Simulation summary

Formula  Space group  System  Method  Result
TiTaC2  Pmmn, #59  applied [001]–[100] shear of +1.5%  PET-MAD-S 1.6 (machine-learned potential)  strain energy per atom 1.643 meV atom⁻¹; tangential stress 3.420 GPa
ordered HfSnS3.5Se0.5  Cm, #8  uniaxial ε_[001] = +3%, ε⊥ = 0  PBEsol  strain energy per atom 4.361 meV atom⁻¹; longitudinal stress in uniaxial tension (+) or compression (−) 1.966 GPa
Cd3Mg4O7  Imm2, #44  uniaxial [010] strain of -0.5%  PET-OMat-S (machine-learned potential)  strain energy per atom 0.110 meV atom⁻¹; longitudinal stress in uniaxial tension (+) or compression (−) -0.492 GPa
L10 NiPd  -  applied [100]–[001] shear of +1.2%  MEAM (force field)  strain energy per atom 0.543 meV atom⁻¹; tangential stress 1.105 GPa
ZrPtSe4  P2/c  +1% biaxial strain in the (100) plane  PBE+D3(BJ)  strain energy per atom 1.494 meV atom⁻¹; average in-plane stress (tensile positive) 1.051 GPa
MgGaAlO4  Imma  -2% biaxial strain in the (001) plane  PBE  strain energy per atom 6.096 meV atom⁻¹; average in-plane stress (tensile positive) -4.701 GPa
As2Te3  C2/m  -0.8% uniaxial strain along [100]  PBEsol+D3  strain energy per atom 0.299 meV atom⁻¹; longitudinal stress in uniaxial tension (+) or compression (−) -0.409 GPa
ordered PbS0.5Se0.5  P4/mmm, #123  +2.4% biaxial strain parallel to (110), zero out-of-plane strain  PBEsol+SOC  strain energy per atom 13.81 meV atom⁻¹; average in-plane stress (tensile positive) 3.233 GPa